First-principles data

formula & symmetry & case & theory & remark & M$_{tot}$ per cell [μB] & max. atomic spin moment m$_{s}$ [μB] \\
\hline
Mg$_{2}$N$_{4}$SrW & Pmn2$_{1}$ & neutral vacant Mg site, calculated in a cell of 32 atoms & r2SCAN & - & 2 & 0.351 \\
FeTi2O5 & Cmcm & N substituting for O (next to 1 Fe and 3 Ti), 1 in 30 & r2SCAN & - & 25 & 3.676 \\
6H-ZnS & P63mc & Au substituting for Zn (site 1 of 3), 1 in 24 & N12 & doubtful: the moment doesn't fit the electron count, so bands are partly filled on this k-mesh & 0.557 & 0.149 \\
Cs$_{2}$P$_{2}$Se$_{6}$Zn & P$\bar{1}$ & Al substitutional on Zn, 1/4 substitution & PBEsol & - & 1 & 0.186 \\